Simulation summary

With r²SCAN+rVV10, we obtain for wurtzite GaN with O replacing N at the 180° domain wall on (11-20) (armchair inversion domain boundary, charge state +1, one defect per 114 Å² of wall area) (remark: not checked against measurements; uncorrected for its images' field, which can attract the wall) a binding energy to the wall (positive if they attract) of 0.168 eV and a size of its energy difference between the two domains of 0.000 eV. Calculations on C on Si's site next to a vacancy of Si in 4H-SiC (space group P63mc) (4H polytype, charge -2, Cs symmetry) with HSE06 at r²SCAN's lattice (remark: the ground state's spin is unsure; further local modes may be missing) yield a bond length C-C (the shortest at the defect) of 1.571 Å.